[DD-r2SCANH] AlCNSi in P3m1: theoretical bandgap = 5.0 eV
[G0W0 with spin-orbit coupling] Li5O5Ta in C2/m: theoretical bandgap = 6.3 eV